Computed values

crystal, functional, remark, result
single adatom of Rh at a step of type A (square microfacet) on Cu(111), transition-state theory on RPBE with r2SCAN+rVV10's prefactor, "the same calculation in r2SCAN+rVV10 missed its lab check on barriers; the adatom is metastable, as it's lower once it enters or rearranges the surface; only a scale, as the barrier is under 3 kT", k_terrace per path for hopping (T = 100 °C) 1.3e+11 s⁻¹; k_terrace per path for hopping (T = 250 °C) 2.8e+11 s⁻¹; k_terrace per path for hopping (T = 400 °C) 4.5e+11 s⁻¹
Mg adatom at a close-packed Mo(110) step, transition-state theory on r2SCAN+rVV10, this method missed its lab check on barriers; the slab's magnetism may be an artefact, k_terrace per path for hopping (T = 25 °C) 1.2e+09 s⁻¹; k_terrace per path for hopping (T = 100 °C) 5.6e+09 s⁻¹; k_terrace per path for hopping (T = 250 °C) 3.3e+10 s⁻¹; k_terrace per path for hopping (T = 400 °C) 9e+10 s⁻¹
"a single Ru adatom at a B step (with a triangular microfacet), with W in every third site of its edge, of Ru(0001)", transition-state theory on r2SCAN+rVV10 with PBEsol's prefactor, this method missed its lab check on barriers; the program warned about an electronic state; the slab's magnetism may be an artefact; the added element's arrangement is assumed, k_terrace per path for hopping (T = 25 °C) 1200 s⁻¹; k_terrace per path for hopping (T = 100 °C) 98000 s⁻¹; k_terrace per path for hopping (T = 250 °C) 1.5e+07 s⁻¹; k_terrace per path for hopping (T = 400 °C) 2.3e+08 s⁻¹
single Ir adatom at a B-type step on Ir(111) with Sb in every other edge site, transition-state theory on r2SCAN+rVV10, "this method missed its lab check on barriers; the search for paths was incomplete; the adatom is metastable, as it's lower once it enters or rearranges the surface; a saddle lies slightly off the traced path; the added element's arrangement is assumed", k_terrace per path for hopping (T = 25 °C) 6.6e+06 s⁻¹; k_terrace per path for hopping (T = 100 °C) 8.4e+07 s⁻¹; k_terrace per path for hopping (T = 250 °C) 1.6e+09 s⁻¹; k_terrace per path for hopping (T = 400 °C) 7.8e+09 s⁻¹